Computed values

dissociation of adsorbed OCHC(C)CHO into adsorbed CHC(C)CHO and O on Ir(100) / RPBE//rev-vdW-DF2 / E_TS − E_IS, with the adsorbed reactant as initial state 1.54 eV
cyclo[C(CO)CHCHCHCH]* → cyclo[CCHCHCHCH]* + CO* on the Rh(100) surface / RPBE//rev-vdW-DF2 / E_TS − E_IS, with the adsorbed reactant as initial state 0.79 eV / transition-state energy referenced to the vapor-phase reactant -1.46 eV
CH3CH2I* → C2H5* + I* over Ru(0001) with a C2H5 precoverage of 4.9 per nm², surface cell area 1.02 nm² / rev-vdW-DF2 (remark: this method missed its lab check on clean surfaces' barriers; the layer has a lower arrangement that the search missed; the program warned about an electronic state; the search may have missed a lower arrangement of the layer) / E_TS − E_IS, with the adsorbed reactant as initial state 0.42 eV / reverse reaction barrier with respect to separately adsorbed products 1.96 eV / transition-state energy relative to that on the clean surface, both referenced to the gas phase 0.90 eV
the reaction MoCl5* → MoCl4* + Cl* on Mo(110) precovered with 14.3 Al per nm², 1.12 nm² cell / RPBE//rev-vdW-DF2 (remark: it may split as it lands; the top lies below the separated reactants or products) / E_TS − E_IS, with the adsorbed reactant as initial state -0.01 eV